Computed values

crystal & case & method & remark & result \\
\hline
a-Si3N4 with NH2 and NH surface densities of 4.3 and 4.3 nm⁻² & band of the antisymmetric N-H stretch of hydrogen-bonded NH2 bonded to Si (one mode per cell) at the reacting site before the step N-H* + SiMe3(NMe2) → N-SiMe3* + HNMe2, 1.2 nm² cell & PBEsol & one small patch, and a learned potential made the glass & mean length of the bonds involved in the stretch 1.019 Å \\
otherwise H-covered Si(110) & band of the Si-H stretch of SiH bonded to three Si (one mode per cell) beside the reacting site before the step SnH4(g) → SnH3* + H* (at two bonded surface atoms (bare Si and bare Si)), 1.3 nm² cell & rev-vdW-DF2 & - & mean length of the bonds involved in the stretch 1.509 Å \\
hydroxylated (101) face of α-cristobalite SiO2 with 4.9 OH nm⁻² present as single silanols & band of the symmetric C-H stretch of CH3 bonded to N (6 modes per cell) at the reacting site after the step Mg-O-H* + Hf(NMe2)4 → Mg-O-Hf(NMe2)3* + HNMe2 (earlier: MgCp2 binds at O-H and loses Cp as CpH, then H2O replaces the grafted group's Cp with OH, releasing CpH), 1.6 nm² cell & rev-vdW-DF2 & the product may have lower forms & mean length of the bonds involved in the stretch 1.109 Å \\
Ru(0001), with a quarter layer of O in hcp hollows (2×2) & band of the C-H stretch of CH2 bonded to C and two Ru (the lower in wavenumber of 2 such; one mode per cell) at the reacting site after the step ZnEt2 → ZnEt* + Et*, 1.0 nm² cell & rev-vdW-DF2 & the product may have lower forms & mean length of the bonds involved in the stretch 1.128 Å \\
a-InGaZnO4 (6.9 OH/nm²) & band of the Si-Cl stretch of Cl bonded to Si (mixed with the Si-Si stretch of Si bonded to three Cl and Si; the higher in wavenumber of 2 such; one mode per cell) at the reacting site after the step O-H* + O-Si(SiCl3)Cl2* → (O)2Si(SiCl3)Cl* + HCl (earlier: Si2Cl6 binds at O-H and loses Cl as HCl; SiCl3 = trichlorosilyl), 1.2 nm² cell & r2SCAN+rVV10 & one small patch, and a learned potential made the glass; the product may have lower forms & mean length of the bonds involved in the stretch 2.042 Å; interatomic force constant along the bond axis, from the Cartesian Hessian 15.6 eV/Å²; proportion of the band due to the named motion 38 % \\
hydroxylated monoclinic HfO2(-111), with 2.3 terminal OH and 2.3 bridging OH per nm² & band of the Hf-O stretch of OH bonded to two Hf (mixed with the bend of OH bonded to two Hf; one mode per cell) at the reacting site after the step (O)2HfCl2* + H2O → (O)2HfCl(OH)* + HCl (earlier: HfCl4 binds at O-H and loses Cl as HCl, then the grafted group loses Cl as HCl to another O-H), 1.3 nm² cell & r2SCAN+rVV10 & the product may have lower forms & mean length of the bonds involved in the stretch 2.033 Å; interatomic force constant along the bond axis, from the Cartesian Hessian 14.2 eV/Å²; proportion of the band due to the named motion 46 % \\
pristine Mo(110) slab & band of the W-C stretch of C bonded to O and W (mixed with the skeletal bend at C bonded to O and W; 2 modes per cell) at the reacting site after the step W(CO)6 → W(CO)5* + CO*, 1.1 nm² cell & r2SCAN+rVV10 & the product may have lower forms & mean length of the bonds involved in the stretch 2.038 Å; interatomic force constant along the bond axis, from the Cartesian Hessian 8.0 eV/Å²; proportion of the band due to the named motion 49 % \\